{"compound": "Au₆Mg₄CaBa", "space_group": "I4/mmm", "method": "HSE", "volume [Å^3/atom]": 21.0}